According to HSE06 on r2SCAN geometries, an O atom (bonded to 1 In, 1 Ga and 1 Zn; to 1 In, 1 Ga and 2 Zn without the defect; 2.56 Å from the defect) at an O vacancy (charge 0; the missing O was bonded to 2 In, 1 Ga and 1 Zn; nearest metals In at 1.8 Å, In at 1.9 Å, Ga at 2.2 Å, Zn at 2.5 Å and Ga at 3.6 Å) in a-InGaZnO (In:Ga:Zn = 1:3:2) (remark: such values missed their lab check; a learned potential made the glass) has a ¹⁷O NMR quadrupolar coupling parameter C_Q of 3.53 MHz.